DFT results

VAg2As2 in No. 12
functional: r²SCAN+rVV10
energy of formation: -0.2 eV/atom

Ni5CuSbSe2 in No. 107
functional: DFT-r2SCAN
energy of formation: -0.2 eV/atom

La2PNSe4 in No. 67
functional: r²SCAN+rVV10
energy of formation: -1.3 eV/atom

W26Ge in No. 229
functional: DFT-r2SCAN
energy of formation: 0.0 eV/atom

Cd2Al4SnGeAs8 in No. 111
functional: r²SCAN+rVV10
energy of formation: -0.4 eV/atom

AlCO2N in C2/c
functional: DFT-r2SCAN
energy of formation: -1.6 eV/atom

LuCu6O8 in Pm-3
functional: r²SCAN+U
energy of formation: -1.2 eV/atom

MnFe2IrO6 in No. 33
functional: r²SCAN+U
energy of formation: -1.5 eV/atom

Hf7Si in No. 12
functional: DFT-r2SCAN
energy of formation: -0.2 eV/atom

SbAsSe4 in No. 12
functional: r²SCAN+rVV10
energy of formation: 0.0 eV/atom

Sc3Zr3Si2P4S24Cl in No. 1
functional: r²SCAN+rVV10
energy of formation: -1.1 eV/atom

La2Co2Ru in C2/m
functional: DFT-r2SCAN
energy of formation: 0.1 eV/atom

KBaCu2Ti2S6 in No. 38
functional: DFT-r2SCAN
energy of formation: -1.4 eV/atom

Mn2Fe5GaN8 in No. 8
functional: DFT-r2SCAN
energy of formation: -0.3 eV/atom

Ti8VCr3Sn4 in No. 215
functional: DFT-r2SCAN
energy of formation: -0.3 eV/atom

CuAlSn2 in No. 4
functional: DFT-r2SCAN
energy of formation: 0.0 eV/atom

Mn2Pd3S6 in No. 166
functional: DFT-r2SCAN
energy of formation: -0.6 eV/atom

CsTl2Fe3O6 in No. 150
functional: r²SCAN+rVV10
energy of formation: -1.5 eV/atom

Cu5Te2F in P-1
functional: r²SCAN+rVV10
energy of formation: -0.4 eV/atom

Na2AlIO6 in No. 225
functional: r²SCAN+rVV10
energy of formation: -1.6 eV/atom

Cr2Cu5Ga3 in No. 11
functional: DFT-r2SCAN
energy of formation: -0.1 eV/atom

Mn4Rh3Pt in I4/mmm
functional: DFT-r2SCAN
energy of formation: -0.5 eV/atom

NaTaWN4 in No. 129
functional: DFT-r2SCAN
energy of formation: -0.6 eV/atom

Ca2C3 in No. 12
functional: DFT-r2SCAN
energy of formation: -0.3 eV/atom

chalcopyrite silver indium sulfide
functional: DFT-r2SCAN
energy of formation: -0.6 eV/atom

Y2Cr3S12 in No. 2
functional: DFT-HSE06
energy of formation: -1.0 eV/atom

Al2WTe4 in No. 89
functional: r²SCAN+rVV10
energy of formation: -0.2 eV/atom

KLaReTcO6 in No. 11
functional: DFT-HSE06
energy of formation: -2.1 eV/atom

Mn3RuGaSb5 in No. 156
functional: r²SCAN+rVV10
energy of formation: -0.2 eV/atom

Nb3TcO10 in No. 12
functional: DFT-r2SCAN
energy of formation: -2.5 eV/atom

LaCm3Co8 in No. 115
functional: DFT-r2SCAN
energy of formation: 0.0 eV/atom

TiGeNbTe4 in No. 14
functional: r²SCAN+rVV10
energy of formation: -0.6 eV/atom